DFT results

* Ga6Pt4La [P-6m2, No. 187]: SevenNet-0 (machine-learned potential) bulk modulus 118 GPa
* AlBN2 [R3m, No. 160]: r2SCAN meta-GGA lattice parameter along the a axis 2.853 angstrom, lattice parameter c 13.97 angstrom
* Y5N [R-3m, No. 166], P atom occupying a N lattice site (P(N)), 1 in 4: MS-B86bl (remark: doubtful: it includes the strain energy of another functional's geometry) substitutional energy 0.5 eV
* InPt2MgBa [I-4m2, No. 119], Cd atom occupying an In lattice site (Cd(In)), 1 in 5: optPBE-vdW (remark: doubtful: it includes the strain energy of another functional's geometry) substitutional energy 0.3 eV
* germanium diarsenide (GeAs2) [Pbam, No. 55], nanosheet, 2 layers: DFT-LDA electron affinity χ 4.3 eV
* Au [Fm-3m], Zr substituting for Au, 1 in 27: r2SCAN+SOC DOS within ~0.4 eV of EF 0.377 states/eV per atom
* TiZn [P4/mmm], Hf substituting for Ti, 1 in 16: PET-OMat-S (machine-learned potential) substitutional energy 0.2 eV
* Ta4SeS11 [Pm]: DFT-LDA DOS within ~0.4 eV of EF 0.185 states/eV per atom
* In2Ag5Au [Pbam, No. 55], neutral In-site vacancy (V(In)), 32-atom cell, from the pure elements: DFT (PBEsol) energy of formation 1.1 eV
* ordered Sn0.2Ge0.4Si0.4 [Imm2, No. 44]: DFT-LDA calculated energy separation between the highest filled and lowest empty states 0.073 eV
* AgHg2AlS4 [I-42m], In substituting for Hg, 1 in 8: OFR2 (remark: doubtful: it includes the strain energy of another functional's geometry) substitutional energy -0.4 eV
* VNb3 [Fm-3m, No. 225]: r2SCAN meta-GGA DOS within ~0.2 eV of EF 1.575 states/eV per atom, average Fermi velocity 4.593 10⁵ m/s
* Cd5S3Te2 [Cm]: r2SCAN meta-GGA lattice parameter along the a axis 7.480 angstrom, b-axis length 21.85 angstrom, lattice parameter c 4.346 angstrom
* Ge6TeSe3S2 [P1, No. 1]: PBE0 calculated band-gap energy 1.0 eV
* Pd6HfSc [P63/mmc, No. 194], neutral Pd-site vacancy (V(Pd)) (site 1 of 2), 32-atom cell: r2SCAN meta-GGA avg. 1NN radial relaxation around the defect (+ outward, − inward) -0.020 angstrom, maximum host-atom displacement Δr_max 0.063 angstrom
* KLiNb2O6 [R3]: mBEEF (remark: doubtful) electron effective mass m* 1.04 mₑ
* TeP2O6F2 [P-3, No. 147]: HLE16 (remark: doubtful) electron effective mass m* 1.92 mₑ
* Sc2BiSbSe6 [Cm]: r2SCAN+D3(BJ) mass density 5.743 g/cm3, average distance from each atom to its closest neighbor 2.710 angstrom, lattice parameter along the a axis 19.22 angstrom, b-axis length 3.956 angstrom, lattice parameter c 6.853 angstrom, angle between the a and c axes of the conventional cell 96.86 °
* Pt3Se4Te2 [R3, No. 146]: TM DOS within ~0.4 eV of EF 0.319 states/eV per atom
* Zn2Cd5Se3Te4 [R3m, No. 160], neutral Cd-site vacancy (V(Cd)) (site 1 of 5), 42-atom cell, from the pure elements: DFT-LDA (remark: doubtful: it includes the strain energy of another functional's geometry) energy of formation 3.3 eV
* IrUSi3(1 0 0) [I4mm, No. 107], 4.1 Å film: r2SCAN meta-GGA (remark: doubtful) surface energy σ 1.5 J m-2
* Sc5Y3N8 [C2/m, No. 12]: r2SCAN meta-GGA lattice parameter along the a axis 21.57 angstrom, b-axis length 3.290 angstrom, lattice parameter c 5.713 angstrom
* ZrScGe(0 0 1) [P4/nmm, No. 129], 7.5 Å film: r2SCAN meta-GGA average distance from each atom to its closest neighbor 2.897 angstrom, film thickness (nucleus to nucleus) 5.079 angstrom, minimum distance between any two atoms 2.878 angstrom
* ZnGa2O4 [I41/amd], Pd substituting for Ga, 1 in 8: WC (remark: doubtful: the moment doesn't fit the electron count, so bands are partly filled on this k-mesh) calculated maximum bandgap in the neighbourhood of the Fermi energy 1.292 eV, calculated energy separation between the highest filled and lowest empty states 0.000 eV
* ST12 germanium, Co at a substitutional site (Co(Ge)) (site 1 of 2), 1 in 48: r2SCAN meta-GGA substitutional energy 2.2 eV
* SrNa2O2 [P-3m1, No. 164], Y atom occupying a Sr lattice site (Y(Sr)), 1 in 6: r2SCAN+D3(BJ) substitutional energy 0.1 eV
* Zr3CoNi2Al3, (10-10) film, about 12 Å thick (on the ordered crystal's own axes), with Pt for the outermost Ni: optB88-vdW DOS within ~0.2 eV of EF 0.784 states/eV per atom
* ScAgGa [P-6m2], neutral Ag-on-Ga antisite, 36-atom cell: r2SCAN+SOC DOS within ~0.4 eV of EF 0.576 states/eV per atom
* AlAu8Pd2 [C2/m, No. 12]: r2SCAN meta-GGA V/N 17 Å³ per atom
* TiWPt2Si4 [P4/mmm], V substituting for Ti, 1 in 4: DFT (PBEsol) substitutional energy 0.9 eV
* Ga5Ta6 [P63/mmc, No. 194]: optPBE-vdW DOS within ~0.4 eV of EF 0.444 states/eV per atom
* Bi2SSeI2 [Pm]: DFT-LDA orientationally averaged effective hole mass (harmonic average) 1.534 mₑ